Computed values

Task: estimate the r2SCAN, for the best-conducting or the mean polarisation result for PtAlSi [F-43m].
Answer: first plasmon energy E$_{p}$ (best-conducting or mean polarisation) 2.33 eV

Task: estimate the r2SCAN+rVV10, for the best-conducting or the mean polarisation result for Ti4Ge2N7 [R-3m].
Answer: first plasmon energy E$_{p}$ (best-conducting or mean polarisation) 1.87 eV

Task: estimate the r2SCAN, for the best-conducting or the mean polarisation result for Nb$_{4}$SiSb$_{2}$ [I4/mcm] (remark: above a zero of ε1 at 0.83 eV that is too damped to count).
Answer: first plasmon energy E$_{p}$ (best-conducting or mean polarisation) 20.31 eV

Q: What does r2SCAN, for the best-conducting or the mean polarisation give for Mg$_{4}$Ti$_{2}$Ta$_{3}$N$_{9}$ [C2/m]?
A: The first plasmon energy E$_{p}$ (best-conducting or mean polarisation) is 2.06 eV.

Q: What does r2SCAN, for the best-conducting or the mean polarisation give for Mg$_{2}$Ga [Pnma]?
A: The first plasmon energy E$_{p}$ (best-conducting or mean polarisation) is 12.74 eV.

Task: estimate the r2SCAN, for the best-conducting or the mean polarisation result for CaAuGa [Pnma] (remark: above a zero of ε1 at 1.95 eV that is too damped to count).
Answer: first plasmon energy E$_{p}$ (best-conducting or mean polarisation) 12.42 eV

Q: What does r2SCAN+rVV10, for the best-conducting or the mean polarisation give for Cu2ZnBeTe4 [I-42m]?
A: The first plasmon energy E$_{p}$ (best-conducting or mean polarisation) is 2.03 eV.

Task: estimate the r2SCAN+rVV10, for the best-conducting or the mean polarisation result for W$_{2}$Ga$_{4}$Ge [P4/mbm] (remark: above a zero of ε1 at 1.34 eV that is too damped to count).
Answer: first plasmon energy E$_{p}$ (best-conducting or mean polarisation) 18.36 eV